Ti5Cu3 (space group Im-3m) by EAM (force field) -> bulk modulus K 106 GPa
Y2RhNiAl (space group Imm2) by DFT (PBEsol) -> bulk modulus K 108 GPa
Hf3Ir2CuAl3 (space group P-62m) by PET-OMat-S (machine-learned potential) -> bulk modulus K 150 GPa
GdRhSi (space group Pnma, orthorhombic) by DFT (PBEsol) -> bulk modulus K 128 GPa
RbKZn2P2 (space group P-3m1) by MACE-MPA-0+D3(BJ) (machine-learned potential) -> bulk modulus K 38 GPa
In3NAsSb (space group Cm, monoclinic) by PET-OMat-S (machine-learned potential) -> bulk modulus K 55 GPa
Cu3NiSe4 (space group P-43m, cubic) by DFT (PBEsol) -> bulk modulus K 29 GPa
Ba2In5Al2Ga (space group P-4m2, tetragonal) by PET-OMAD-S (machine-learned potential) -> bulk modulus K 43 GPa